First-principles data

We ran r2SCAN+SOC on As substituting for Te (site 1 of 2) in ScInTe2 (space group R3m) (1 in 14) (remark: doubtful: it includes the strain energy of another functional's geometry) and found that its substitution energy E_sub is 0.69 eV.
When the (100) surface of Sr2Ti2AsSbOF2 (space group I4mm) (8.1 Å film) is calculated with HISS+SOC, the calculated direct band gap is 0.199 eV.
When triclinic Hf₃ZrO (space group No. 1) is calculated with MS0, the density of states within about 0.4 eV of the Fermi energy is 0.593 states/eV per atom.
We ran GGA-PBEsol on the (110) surface of SrAuBi (space group F-43m) (5.0 Å film) and found that its γ_surf is 0.61 J m⁻².
We ran MS0 on orthorhombic CaZrO3 (space group Pnma) and found that its electron effective mass is 0.84 m_e.
We ran LDA on the (100) surface of monoclinic K₂HOBr (space group No. 11) (film thickness 19.0 Å) and found that its calculated direct band gap is 3.269 eV.
When FeMoO4Cl (space group P4/nmm) is calculated with rev-vdW-DF2 (remark: not the ground state), the largest atomic spin magnetic moment is 3.871 Bohr magnetons.
We ran HSE03 on orthorhombic ordered Zr₀.₄Ti₀.₆C (space group No. 71) and found that its density of states within about 0.4 eV of the Fermi energy is 0.117 states/eV per atom.
When the (100) surface of Sb5Se5S2 (space group C2/m) (19.7 Å film) is calculated with HSE (remark: doubtful: it includes the strain energy of another functional's geometry), the γ_surf is 0.22 J m⁻².
We ran HISS on Ti2CoNiGe2 (space group Pmc21) and found that its calculated band-gap energy is 0.00 eV.
When the (100) surface of tetragonal La₃Fe₂B₂N₃ (space group No. 139) (film thickness 3.6 Å) is calculated with r2SCAN+rVV10, the WF is 2.61 eV.
When the (110) surface of tetragonal La₂PdGa (space group No. 123) (film thickness 5.1 Å) is calculated with r²SCAN, the density of states within about 0.2 eV of the Fermi energy is 0.995 states/eV per atom.
When germanium substituting for thallium (GeTl) in cubic NaMoTl₂F₆ (space group No. 225) (1 out of 8) is calculated with GGA-PBEsol, the a is 8.617 angstrom and the change in average atomic volume is 1.162 %.
We ran GGA-PBEsol on tetragonal HfZrTi₂O₈ (space group No. 82) and found that its hole effective mass (harmonic mean over directions) is 1.650 m_e.
When rhenium substituting for molybdenum (ReMo) in cubic TaMoNiAl (space group No. 216) (doped with 25% rhenium) is calculated with HSE, the density of states within about 0.4 eV of the Fermi energy is 0.254 states/eV per atom.
When Pd5InSe (space group P4/mmm) is calculated with PBEsol+DMFT, the largest lasting magnetic moment of any d shell in the paramagnetic regime is 0.033 Bohr magnetons, the maximum short-time (τ = 0) d-shell moment is 0.722 Bohr magnetons and the quasiparticle mass renormalization is 1.059.
When a neutral palladium monovacancy (VPd) (site 4 of 4) in triclinic HfZrTiPd₄As₄ (space group No. 1) (33-atom supercell, elemental reference states) is calculated with r²SCAN, the E_f is 0.93 eV.
We ran SevenNet-l3i5 (machine-learned potential) on monoclinic SrMgCuF₈ (space group No. 8) and found that its mean atomic volume is 14.2 Å³/atom.
We ran MACE-MPA-0 (machine-learned potential) on the (100) surface of orthorhombic Li₂RuSnO₆ (space group No. 34) (film thickness 9.8 Å) and found that its γ_surf is 0.53 J m⁻².
When a neutral Mg-on-Cu antisite in SrMgCu2 (space group P63/mmc) (32-atom cell, from the pure elements) is calculated with SG4 (remark: doubtful: it includes the strain energy of another functional's geometry), the E_f is 0.33 eV.
When cubic BaW₄O₁₂ (space group No. 229) is calculated with r²SCAN, the density of states within about 0.4 eV of the Fermi energy is 0.164 states/eV per atom.
We ran r²SCAN on indium substituting for germanium (InGe) (site 7 of 9) in triclinic ordered Sn₀.₂₅Ge₀.₅₆₂₅Si₀.₁₈₇₅ (space group No. 1) (1 out of 18) and found that its a is 4.089 angstrom, its lattice parameter b is 7.231 angstrom, its c is 14.31 angstrom, its mean distance between the dopant and its 4 nearest neighbours is 2.648 angstrom and its change in average atomic volume is 1.275 %.
When the (10-10) surface of ZrNi2Sn (space group P63/mmc) (11.0 Å film) is calculated with LDA, the WF is 3.94 eV.
We ran r²SCAN on rhombohedral Mg₄HfZrTi₂O₁₂ (space group No. 146) and found that its formation energy is -3.37 eV per atom.
We ran vdW-DF-cx on the (010) surface of monoclinic Ag₂GaS₃ (space group No. 9) (film thickness 17.9 Å) (remark: doubtful: it includes the strain energy of another functional's geometry) and found that its γ_surf is 0.58 J m⁻².
We ran r²SCAN on palladium substituting for nickel (PdNi) (next to 12 Ni) in cubic CrNi₇ (space group No. 225) (1 out of 28) and found that its substitution energy E_sub is 0.20 eV.
When gold substituting for iridium (AuIr) in orthorhombic HfIrAl₂ (space group No. 63) (1 out of 8) is calculated with GGA-PBEsol, the substitution energy E_sub is 0.58 eV.
We ran AM05 on a neutral tantalum-on-gold antisite (TaAu) in tetragonal Ta₃Au (space group No. 123) (32-atom simulation cell) and found that its density of states within about 0.4 eV of the Fermi energy is 0.876 states/eV per atom.
When lanthanum substituting for scandium (LaSc) in orthorhombic Sc₂Pd₅Al (space group No. 55) (1 out of 8) is calculated with r2SCAN+SOC, the density of states within about 0.4 eV of the Fermi energy is 0.482 states/eV per atom.
We ran HSE on trigonal Cd₃Zn₅S₄Te₄ (space group No. 156) and found that its calculated largest energy gap near the Fermi level is 0.635 eV and its calculated E_gap (HOMO-LUMO) is 0.635 eV.
When rhombohedral Co₂AgSn₄ (space group No. 166) is calculated with GGA-PBEsol, the formation energy is -0.09 eV per atom.
We ran vdW-DF on orthorhombic LaTaN₂O (space group No. 57) and found that its hole effective mass (harmonic mean over directions) is 2.725 m_e.